formula, symmetry, system, functional, remark, result
rutile O2Sn, P42/mnm, "Sn-site Mg, net spin moment: 2 μB for charge 0, 1 μB for charge -1", HISS + one-dimensional multiphonon theory with HSE06 coupling, "other routes probably dominate; such values missed their lab check badly, and real capture can be far faster", electron capture cross section by direct multiphonon emission at 300 K for the defect in charge state 0 1.1e-21 cm²
the gas-phase protolysis ZrCl4 + CH3CH2OH → Zr(CH3CH2O)Cl3 + HCl, -, -, ωB97X-D3(BJ), -, ΔS_rxn at 298 K and 1 bar 10.1 J/(mol K); change in zero-point energy on reaction -10.9 kJ/mol
(111)-oriented bixbyite In2O3 with a clean surface, -, "ligand transfer O* + MoF6 → O-MoF5* + F*, which hands F to a top In atom (originally bonded to 5 O), surface unit cell of 1.78 nm²", HSE06-D3(BJ)//r²SCAN+rVV10, not checked against measurements, E_ads before reaction (negative = bound) -1.84 eV
α-cristobalite SiO2(101) surface with 4.9 single silanol groups per nm², -, "surface O atom (bonded to H and Si, and to Al of the adsorbate; 0.2 Å above the adsorbate-free surface's top heavy atom) beside intact adsorbed Al(tBu)3, θ = 0.61 nm⁻²", PBEsol ΔSCF on r²SCAN+rVV10 geometries, "its lab check passed, but had no case like this", BE(O 1s) relative to E_vac of the surface prior to adsorption (single-line experimental calibration) 539.16 eV; ΔBE(O 1s) vs. the substrate peak 1.22 eV
amorphous In-Zn oxide (In:Zn = 5:1), -, "In atom (bonded to 6 O at 2.08 to 2.33 Å), defect-free, quenched sample 4", HSE06 on r²SCAN geometries, "such values missed their lab check, which had only other elements; a learned potential made the glass; the sign means little, as η is near 1", quadrupole coupling constant C_Q of ¹¹⁵In -252 MHz
transition state 2 for aqueous-phase rupture of the Si–O bond by H₂O in a Si(OH)F2-OSiH3 cluster representing SiO2, -, "4 further explicit waters, in pure water, associative path; at this point: H transfer", B3LYP-D4/C-PCM, -, Si(central)–O(leaving) bond length 1.678 Å; magnitude of the imaginary vibrational frequency 480 cm-1
W, Pm-3n, Si migration by the interstitial mechanism, RPBE on r²SCAN geometries, not checked against measurements; activation energies built on it missed their lab check, migration barrier in all three dimensions 0.23 eV
"In-Ga-Zn oxide (amorphous, 1:4:1 metal atomic ratio)", -, "In atom (bonded to 5 O; to 6 O without the defect; 2.60 Å from the defect) at an O vacancy (charge +2; the missing O was bonded to 1 In and 2 Ga; nearest metals Ga at 2.6 Å, In at 2.6 Å, Ga at 2.8 Å, Ga at 3.0 Å and Ga at 3.2 Å)", LAK on r²SCAN geometries, "such values missed their lab check, which had only other elements; a learned potential made the glass; the sign means little, as η is near 1", quadrupole coupling constant C_Q of ¹¹⁵In 247 MHz